Simulation summary

[r²SCAN] Mg2Be2Zn3S7 [Cm, #8]: directionally averaged hole effective mass (harmonic mean) = 0.651 m_0
[SCAN] Li2SrGeSe4 [I-42m, #121]: directionally averaged hole effective mass (harmonic mean) = 0.649 m_0
[TASK] Pb2MgGeS4 [Pmm2, #25] (remark: doubtful): directionally averaged hole effective mass (harmonic mean) = 0.140 m_0
[TASK] face-centered cubic Ar (remark: doubtful): directionally averaged hole effective mass (harmonic mean) = 4.125 m_0
[AM05] CdHg2ZnS4 [P3m1, #156]: directionally averaged hole effective mass (harmonic mean) = 0.157 m_0, VRH shear modulus G = 17.04 GPa, Hill-averaged Young's modulus = 46.80 GPa, elastic tensor component C11 = 80.77 GPa, elastic tensor component C12 = 50.45 GPa
[GLLB-SC] PbZn2S3 [P3m1, #156]: directionally averaged hole effective mass (harmonic mean) = 0.681 m_0
[GGA-PBEsol] KNbO3 [P4mm, #99], +3.6% shear deformation between [110] and [001] (remark: doubtful): directionally averaged hole effective mass (harmonic mean) = 1.480 m_0
[MS-B86bl] C6H14Se5 [C2, #5], at 3 GPa (remark: doubtful): directionally averaged hole effective mass (harmonic mean) = 1.377 m_0
[LDA] ScAlCl6, 2D form, in-plane εxx = εyy = +0.75% (remark: doubtful): directionally averaged hole effective mass (harmonic mean) = 1.538 m_0
[r2SCAN+rVV10] BP [P63/mmc], +1.5% biaxial strain in the (0001) plane, other dimensions held: directionally averaged hole effective mass (harmonic mean) = 0.379 m_0, energy relative to the unstrained structure = 11.45 meV per atom, mean in-plane stress σ∥ (positive = tensile) = 6.851 GPa
[HSE06] Nb4Ir4Ga2BiSb [I-4, #82], +6.75% shear deformation between [110] and [001] (remark: doubtful): directionally averaged hole effective mass (harmonic mean) = 0.529 m_0
[r²SCAN] Zn2Cd3SeTe4 [Cm]: directionally averaged hole effective mass (harmonic mean) = 0.229 m_0